{"compound": "Fe5Ni3PdPt", "space_group": "#99", "method": "DFT-PBEsol", "magnetic moment [μB per atom]": 1.61}
{"compound": "Cl6FeFr2Na (110) surface", "space_group": "#225", "system": "11.0 Å film", "method": "DFT-r2SCAN", "magnetic moment [μB per atom]": 0.50}
{"compound": "BiCo2O6 (11-20) surface", "space_group": "#162", "system": "7.3 Å film", "method": "DFT (LDA)", "magnetic moment [μB per atom]": 0.41}
{"compound": "Au2Cr3Pt3", "space_group": "#65", "method": "DFT-r2SCAN", "remark": "not the ground state", "magnetic moment [μB per atom]": 1.48}
{"compound": "manganese pyroarsenate (110) surface", "space_group": "#12", "system": "15.7 Å film", "method": "r2SCAN+rVV10", "remark": "not the ground state", "magnetic moment [μB per atom]": 0.91}
{"compound": "cobalt", "system": "(0001) film, about 15 Å thick, with Ni for the outermost Co", "method": "DFT-HSE06", "magnetic moment [μB per atom]": 1.83}
{"compound": "O3-NaCoO2", "space_group": "R-3m", "system": "(11-20) surface, 5.8 Å film", "method": "DFT-PBEsol", "magnetic moment [μB per atom]": 0.25}
{"compound": "GdHg", "space_group": "Pm-3m", "method": "DFT-HSE06", "magnetic moment [μB per atom]": 3.90}